crystal, symmetry, case, theory, remark, result
hydrogen-passivated Si(100)-2×1 surface with one H bonded to each dimer Si atom, -, "reaction Si-H* + P(NMe2)3 → Si-P(NMe2)2* + HNMe2 (ligand exchange on a hydrogen-ended surface), in-plane supercell area of 1.18 nm²", r2SCAN+rVV10, "its k-points omit Γ, so the gap may be too wide", "highest occupied level of the slab (before the step, relative to vacuum) -5.26 eV; lowest unoccupied level of the slab (before the step, relative to vacuum) -3.56 eV"
Mg substituting for Al at the Σ3 (111)[11̄0] symmetric tilt grain boundary in RuAl with the CsCl structure, -, one segregated atom for every 0.62 nm² of boundary, GGA-PBEsol, not checked against measurements; the fracture surfaces are metastable, Rice-Wang change in the work of separation per solute atom (negative if embrittling) (solute at its most stable site on either fracture surface) -0.53 eV
(CH₃)₃CNH₂ on Mo(110) in the presence of preadsorbed acac (2.3 ligands/nm²), -, "1.75 nm² cell, acac: acetylacetonate", rev-vdW-DF2, this method missed its lab check on clean surfaces; the layer has a lower arrangement that the search missed; the clean surface's cell may differ in width, change in adsorption energy from the clean surface (positive if weaker) 0.43 eV
(0001)-oriented α-Al₂O₃ with a hydroxylated surface (15.3 bridging OH sites/nm²), -, "band of the Hf-O stretch of OH bonded to Hf (one mode per cell) at the reacting site after the step O-H* + O-Hf(OH)3* → (O)2Hf(OH)2* + H2O (earlier: HfCl4 binds at O-H and loses Cl as HCl, then H2O replaces the grafted group's Cl with OH, releasing HCl (three times)), in-plane cell area of 1.4 nm²", r2SCAN+rVV10, such values missed their lab check in r2SCAN+rVV10; the product may have lower forms, harmonic wavenumber 620 cm-1; harmonic wavenumber with D in place of H 608 cm-1
zinc-blende silicon carbide, -, "gallium-for-silicon substitution (GaSi), 3C polytype, charge 0, spin 1/2, about C3v symmetry, nucleus: C with 4 Si at 1.89 to 1.90 Å, 2.97 Å from the atom with the most spin, mean of 3 alike", r2SCAN on HSE06 geometries, in a test radical the isotropic part was over 25% off the all-electron value, isotropic ¹³C hyperfine coupling a 9.33 MHz; axial ¹³C hyperfine coupling b (A∥ = a + 2b) 5.38 MHz
zero-bias junction of w-Ga₀.₆₇Sc₀.₃₃N(0001) with Zr-terminated ZrN(111) on both sides, -, "8 cation planes thick, ordered alloy with zigzag chains of the rarer cation, rock-salt ZrN strained to fit the film, single domain, at the interface that the polarization points toward", r2SCAN+rVV10, not checked against measurements; an interface reacted, distance from the film's outermost cations to the electrode's first plane 2.96 Å; buckling of the electrode's first plane 0.03 Å; Bader charge of the nearer half of the electrode 13.59 e/nm²; mean Bader charge of the film's outermost N -1.75 e; greatest height of the film's N beyond its outermost cations 1.97 Å
interstitial O near the interface of amorphous HfO2 on amorphous In2O3, -, "1.7 Å into the amorphous HfO2 from interface 2, bonded to 2 In + 1 O at charge +2, bonded to 2 Hf + 1 In at charge -2, Fermi level at the VBM of amorphous In2O3, against O2 molecules", HISS, one site in one model; not converged with the cell's size; its depth differs with its charge; not checked against measurements, formation energy (charge +2) -3.18 eV
single Al atom adsorbed on monolayer 1T-PtSe₂, -, -, r2SCAN+rVV10, this method missed its lab check on metal adatoms; may depend on the cell and k-mesh, adsorption energy from the free atom (negative if bound) -2.016 eV
clean β-Ga₂O₃(010) surface, -, "C atom (in C2H5; bonded to 2 H and C, and to Ga of the surface) of reacted ZnEt2 (split into C2H5Zn (on Ga and O) and C2H5 (on Ga)), at a coverage of 0.73/nm²", r2SCAN+rVV10, "the surface is metastable, as it has a lower form; other products may be lower", bond length C-H 1.09 Å; bond length C-C 1.54 Å; bond length C-Ga (to the surface) 1.96 Å; height above the adsorbate-free surface's top heavy atom 1.7 Å
amorphous phase of In-Ga-Zn-O with 2:1:2 cation stoichiometry, -, "Ga atom (bonded to 4 O; 2.68 Å from the defect) at interstitial H (charge +1; as a hydroxyl; nearest metals Zn at 2.4 Å, Zn at 2.4 Å, In at 2.5 Å, In at 2.6 Å and Ga at 2.7 Å)", LAK on r2SCAN geometries, such values missed their lab check; a learned potential made the glass, quadrupole coupling C_Q of ⁷¹Ga 22.0 MHz
amorphous InZnO_x (In/Zn = 2/1), -, "In atom (bonded to 6 O; to 5 O without the defect; 2.81 Å from the defect) at an O vacancy (charge 0; the missing O was bonded to 4 In; nearest metals In at 1.7 Å, In at 2.4 Å, In at 2.5 Å, In at 2.8 Å and Zn at 3.7 Å)", r²SCAN, not checked against measurements; a learned potential made the glass; includes a lasting rearrangement of the glass; with the core hole its sign may differ, initial-state In 1s binding-energy shift (relative to its element's mean in the defect-free film) 0.38 eV; initial-state In 1s binding-energy shift (relative to the same atom without the defect) 0.41 eV
gas-phase abstraction TS for Ta(CH₃O)₅ + H → Ta(CH₃O)₄(HCHO) + H₂, -, reaction path with 2S+1 = 2, ωB97X-D3(BJ), -, magnitude of the imaginary frequency 1317 cm-1; total Hirshfeld charge on the first reactant's atoms 0.05 e; net spin population on the first reactant's atoms 0.55
wurtzite AlN, P63mc, "Ge on Al's site next to interstitial N, charge +1, Cs symmetry", r²SCAN, -, bond length N-N (at the defect) 1.354 Å; net spin moment 1 μB
amorphous SiO2 with 4.1 F per nm², -, "etch step (*O)3SiF + Cl(g) → (*O)2SiClF + *O• (Cl• breaking the Si-O back bond, from the Si side), at a site where one Si atom starts bonded to F at 1.56, O at 1.61, O at 1.62, O at 1.63 Å, 1.45 nm² cell", transition-state theory on HSE06-D3(BJ)//r2SCAN+rVV10 with a CCSD(T) cluster correction, "this method missed its lab check on barriers; one patch of a glass that a learned potential made; one site of one small amorphous model; semilocal DFT tends to lower or remove radicals' barriers; the surface is metastable, as it has a lower form", "log10 of the rate constant of crossing the barrier in s⁻¹ (from the adsorbed state, 25 °C) -14.4; log10 of the rate constant of crossing the barrier in s⁻¹ (from the adsorbed state, 250 °C) -3.0"
C on Si's site near the interface of SiO2 on 4H-SiC(11-20), -, "0.9 Å into the 4H-SiC from interface 1, at a site bonded to 3 C + 1 O", HISS, one site in one model; the same calculation in HSE06 missed its lab check, effective correlation energy U (charge +1) 0.36 eV; effective correlation energy U (charge 0) 3.42 eV; effective correlation energy U (charge -1) 0.44 eV
H/Ge(111) at a coverage of one H on every top-layer Ge atom, -, "etch step (*Ge)SiI3 + HF(g) → *GeH + SiI3F(g) (HF breaking the last Si-Ge back bond), simulation cell of 1.25 nm²", r2SCAN+rVV10, -, "change in the cell's outward dipole (at the transition state, from the surface before the step) -0.21 e Å; Hirshfeld charge of the reacting Ge atom (at the transition state) 0.01 e; Hirshfeld charge of the reacting Si atom (at the transition state) 0.21 e; Hirshfeld charge of the reacting F atom (at the transition state) -0.13 e; Hirshfeld charge of the reacting H atom (at the transition state) 0.03 e; change in the cell's outward dipole (after the step, with any gaseous product gone, from the surface before the step) 0.15 e Å"
gaseous AsCl2(NEt2), -, name: dichloro(diethylamino)arsine, G0W0@ωB97X-D3(BJ)//ωB97X-D3(BJ), -, "binding energy of occupied level 13 (counted from the highest, with levels of like energy grouped) 16.6 eV; binding energy of occupied level 14 (counted from the highest, with levels of like energy grouped) 18.6 eV"
Si₃H₈* → SiH₃SiH₂SiH₂* + H* on Si-terminated IrSi(011) (b < a < c) with 8.9 Cl nm⁻² preadsorbed, -, in-plane cell area 1.57 nm², harmonic transition-state theory on rev-vdW-DF2, this method missed its lab check on clean surfaces' barriers; the saddle has no imaginary mode on a rigid slab; DFT didn't follow the whole path, "log10 of the forward rate constant in s⁻¹ (200 °C) 7.2; log10 of the forward rate constant in s⁻¹ (300 °C) 7.8; log10 of the forward rate constant in s⁻¹ (400 °C) 8.2; log10 of the backward rate constant in s⁻¹ (300 °C, per site at unit coverages) -0.9"
O₂ adsorbed on Ir(211) precovered with 1.6 hfac per nm², -, "1.82 nm² cell, hfac: hexafluoroacetylacetonate", optB88-vdW//rev-vdW-DF2, the same calculation in rev-vdW-DF2 missed its lab check on clean surfaces, adsorption energy (negative if bound) -2.73 eV
elementary step SiH₂I₂* → SiH₂I* + I* on NiSi(111) (Ni/Si termination) precovered with 1.9 ethylcyclopentadienyl (EtCp) per nm², -, in-plane cell area 1.54 nm², r2SCAN+rVV10//rev-vdW-DF2, not checked against measurements, reaction energy (each species adsorbed separately) -1.34 eV
amorphous InGaZnO4 with 6.9 OH per nm², -, "N atom (in C4H12N2Zr; bonded to 2 C and Zr, and to Ga of the surface) of the adsorbed product of the step O-H* + O-Zr(NMe2)3* → (O)2Zr(NMe2)2* + HNMe2 (earlier: Zr(NMe2)4 binds at O-H and loses NMe2 as HNMe2), coverage 0.86 per nm²", HSE06 ΔSCF on r2SCAN+rVV10 geometries, "its lab check passed, but had no case like this; one small patch, and a learned potential made the glass; the surface is metastable, as it has a lower form; the product may have lower forms", "core-level N 1s binding energy (from the vacuum level of the adsorbate-free surface, calibrated to one measured line) 403.27 eV"
amorphous InGaO_x (In/Ga = 2/1), -, "O atom (bonded to 2 In and 1 Ga; 3.37 Å from the defect) at an O vacancy holding one H (charge +1; as H on metal; the missing O was bonded to 2 In and 2 Ga; nearest metals Ga at 2.0 Å, In at 2.0 Å, In at 2.2 Å, Ga at 2.5 Å and Ga at 3.7 Å)", LAK on r2SCAN geometries, such values missed their lab check; a learned potential made the glass, quadrupole coupling C_Q of ¹⁷O 4.54 MHz
planar-constrained hexagonal h-AlN with 8.33% of the cations replaced by Ca and 8.33% by Ti, -, "pinned to the wurtzite polymorph's (0001) surface mesh, biaxial in-plane strain of +3%, cation disorder from a single Al₄₀Ca₄Ti₄N₄₈ SQS", GGA-PBEsol, not checked against measurements, energy relative to the wurtzite film 136.3 meV per formula unit
reaction Ru(hfac)2(CO)2* → Ru(hfac)2(CO)* + CO* on Ru(0001) precovered with 0.6 hfac per nm², -, "1.59 nm² cell, hfac: hexafluoroacetylacetonate", rev-vdW-DF2, this method missed its lab check on clean surfaces' barriers; any barrier to entering the layer is left out, energy of the transition state relative to the gas-phase reactant -3.02 eV